{"formula": "gaseous Ti(OtBu)⁻", "case": "triplet, anion of: (tert-butoxo)titanium", "xc": "r2SCAN-D4//ωB97X-D3(BJ)", "remark": "the singlet is spin-contaminated, so the true gap is probably about twice this", "electronic energy of the singlet relative to the triplet [eV]": 0.37}
{"formula": "amorphous SiO2 with 4.1 OH per nm²", "case": "HCOOH adsorbed, 1.45 nm² cell, gas at 10 Pa", "xc": "transition-state theory on ωB97M-V//r2SCAN+rVV10", "remark": "not checked against measurements; one patch of a glass that a learned potential made; the slab has a lower form", "log10 of the equilibrium fractional coverage by the intact molecule, ignoring reactions (250 °C)": -5.5}
{"formula": "gaseous P(iPr)Cl2⁻", "case": "doublet, anion of: dichloro(isopropyl)phosphine", "xc": "ωB97X-D3(BJ)", "zero-point energy [eV]": 2.628}
{"formula": "freestanding AlN thin film with (0001) orientation and 10 cation layers derived from the wurtzite structure (P63mc)", "case": "bare surfaces", "xc": "r2SCAN+rVV10", "remark": "not checked against measurements; unsure, as the film's gap is nearly or fully closed in r2SCAN+rVV10; rough", "energy of a triplet state above the singlet [eV]": 1.5}